Simulation summary

Calculations on a surface Ni atom (bonded to 4 Si, and to P of the adsorbate; 0.2 Å above the adsorbate-free surface's top heavy atom) beside intact adsorbed PH3 on bare, unpassivated NiSi(010) (space group No. 62, Pnma setting, b shortest) (areal coverage of 0.89 per square nanometer) with r²SCAN+rVV10 (remark: the thin slab distorts; the surface is metastable, as it has a lower form; at best metastable, as a reacted form is lower) yield a Ni-Si bond length (min) of 2.25 Å, a max. Ni-Si bond distance of 2.36 Å and a distance from surface Ni to the bonded P atom of the adsorbate of 2.18 Å.